Calculated properties

With HSE06 on r2SCAN geometries, we obtain for an O atom (bonded to 1 In and 2 Ga; 2.91 Å from the defect) at an O vacancy (charge +2; the missing O was bonded to 1 In and 2 Ga; nearest metals Ga at 2.1 Å, In at 2.3 Å, Ga at 3.1 Å, Ga at 3.5 Å and In at 3.6 Å) in amorphous In-Ga oxide (In:Ga = 1:5) (remark: such values missed their lab check; a learned potential made the glass) a C_Q (e²qQ/h) of ¹⁷O of 4.62 MHz.
Calculations on interstitial Ag (Ag(i)) in monoclinic hafnium(IV) oxide (space group P21/c) (charge 0, spin 1/2, about C1 symmetry, nucleus: O with 4 Hf at 2.06 to 2.38 Å and 1 Ag at 2.32 Å, 2.32 Å from the atom with the most spin) with DD-PBE0 on HSE06 geometries (remark: this charge is never the stable one) yield a ¹⁷O A_iso of -46.8 MHz, an anisotropic ¹⁷O hyperfine coupling constant b (A∥ = a + 2b) of -9.38 MHz, an oxygen-17 quadrupole coupling constant (QCC) of 1.04 MHz and a local spin population from Voronoi analysis of 0.068 electrons.
Calculations on Se on F's site in CaF2 (space group Fm-3m) with r2SCAN yield an unpaired electron count at charge +5 of 0.0, an unpaired electron count at charge +3 of 0.0, an unpaired electron count at charge +2 of 1, an unpaired electron count at charge +1 of 0.0, an unpaired electron count at charge 0 of 1 and an unpaired electron count at charge -1 of 0.0.
With optB88-vdW//rev-vdW-DF2, we obtain for SiBrI2(ads) → SiBrI(ads) + I(ads) on clean Si-terminated ZrSi2(021), axes c < a < b (remark: the same calculation in rev-vdW-DF2 missed its lab check; no saddle, as the path falls straight to the products; the top lies below the separated reactants or products) an E_a along the proposed path (from the adsorbed reactant) of -0.01 eV.
With r2SCAN+rVV10, we obtain for one N2 molecule in amorphous phase of Zr2Al2O7 (at rest in the lowest-energy site of one cell, centered 1.86 Å from the nearest atom of the pristine glass, shortest contact N–O 2.28 Å) (remark: a learned potential made the glass; for the intact gas, which may also react with the glass) a highest harmonic frequency of the guest (host atoms fixed) of 2270 cm⁻¹, a 2nd highest harmonic frequency of the guest (host atoms fixed) of 400 cm⁻¹, a guest harm. vib. freq. (3rd highest, glass fixed) of 360 cm⁻¹, a 4th largest harmonic wavenumber of the guest species with the host immobilized of 260 cm⁻¹, a 5th largest harmonic wavenumber of the guest species with the host immobilized of 250 cm⁻¹ and a 6th largest harmonic wavenumber of the guest species with the host immobilized of 140 cm⁻¹.
With LDA, we obtain for polar o-phase (Pca21) Hf0.5Zr0.5O2 containing uncompensated O vacancies at a site concentration of 1.56% (biaxially strained (+2%) (001) film, single Hf16Zr16O63 SQS, coherent polarization reversal through the tetragonal structure) (remark: not checked against measurements; the tetragonal structure is no minimum here, so the path may pass by others) a relative energy of the reversed state (initial state = 0, dopants not redistributed) of -0.4 meV per formula unit and a P_sp (half the switching charge along c) of 52.2 μC cm⁻².
With optB86b-vdW on r2SCAN geometries, we obtain for vacancy-assisted K migration in TiN (titanium(III) nitride) (space group Fm-3m) (substitutional on the Ti site, paired with a Ti vacancy, chemical potentials limited by the elemental phases or spontaneous vacancy formation, competing compounds neglected) (remark: the same calculation in r2SCAN missed its lab check; diffusion in real samples may be far faster) a Q with thermal equilibrium vacancies (Ti-rich limit) of 6.12 eV and a Q with thermal equilibrium vacancies (N-rich limit) of 3.60 eV.
With rev-vdW-DF2, we obtain for the Si2Cl6 adsorption complex on clean Al(111) (associative (non-dissociative) adsorption at 0.91 nm⁻²) (remark: partly dissociated, with a bond stretched by over 18%; at best metastable, as a reacted form is lower in r2SCAN+rVV10) a length of the shortest adsorbate-to-surface Cl-Al bond of 2.33 Å.